{"compound": "amorphous SiO₂ surface at a coverage of 4.1 OH per nm²", "system": "C atom (in a molecule with no bond to the surface; bonded to 3 H and C; one of 3 alike) of intact adsorbed dicobalt hexacarbonyl tert-butylacetylene, at a coverage of 0.69/nm²", "method": "r2SCAN on r2SCAN+rVV10 geometries", "remark": "one small patch, and a learned potential made the glass; the surface is metastable, as it has a lower form", "ground-state q_Bader(C) [e]": 0.05, "C Bader charge (core-hole state, incl. hole charge) [e]": -1.10, "core-hole-induced increase in the adsorbate's Bader electron count (overestimates CT)": 0.06, "range of initial-state C 1s core-level shifts among like atoms (max − min) [eV]": 0.33}
{"compound": "Ru(0001) with one hcp-bound O atom per four top-layer Ru atoms (2×2 periodicity)", "system": "C atom (bonded to 3 H, and to 3 Ru of the surface) of intact adsorbed CH3, at a coverage of 0.99/nm²", "method": "r2SCAN on r2SCAN+rVV10 geometries", "ground-state q_Bader(C) [e]": -0.43, "C Bader charge (core-hole state, incl. hole charge) [e]": -1.17, "core-hole-induced increase in the adsorbate's Bader electron count (overestimates CT)": 0.68}
{"compound": "hydroxylated monoclinic HfO2(-111), with 2.3 terminal OH and 2.3 bridging OH per nm²", "system": "C atom (bonded to 3 H and C; one of 4 alike) of intact adsorbed SiH3(NiPr2), coverage 0.76 per nm²", "method": "r2SCAN on r2SCAN+rVV10 geometries", "ground-state q_Bader(C) [e]": 0.09, "C Bader charge (core-hole state, incl. hole charge) [e]": -1.10, "core-hole-induced increase in the adsorbate's Bader electron count (overestimates CT)": 0.13, "range of initial-state C 1s core-level shifts among like atoms (max − min) [eV]": 0.17}